HgZnSSe [R3m] by PET-OMAD-S (machine-learned potential) (remark: without LO-TO splitting) -> highest zone-center phonon frequency 270 cm-1